Simulation summary

compound	symmetry	theory	remark	energy of formation [eV per atom]
MgSc2SnO	P4/mmm	vdW-DF-C09	doubtful: it includes the strain energy of another functional's geometry	-1.3
MgOPSm	#166	MACE-MPA-0 (machine-learned potential)	-	-2.1
SrSbAsO6	P-31c	PBEsol	-	-1.9
NbNi2Rh	#123	r²SCAN+rVV10	-	-0.4